{"formula": "YGeTe3", "sg": "Cmc21", "case": "temperature: 900, bands: hse06, carriers: holes, doping: 19", "xc": "AMSET without the carriers' screening of phonons (r2SCAN's bands fitted to HSE06's, with spin-orbit coupling)", "AMSET hole drift mobility at T = 900 K [cm² V⁻¹ s⁻¹]": 18, "hole drift mobility along the second-best axis at T = 900 K from AMSET [cm² V⁻¹ s⁻¹]": 22, "ratio of POP to total scattering rate for holes in the pristine crystal at T = 900 K [%]": 93, "intrinsic hole–polar-phonon scattering rate at 900 K [per ps]": 141.4, "hole mobility at p = 10¹⁹ cm⁻³ and 900 K (AMSET) [cm² V⁻¹ s⁻¹]": 15, "hole conductivity σp from AMSET (10¹⁹ holes/cm³, 900 K) [S/cm]": 24}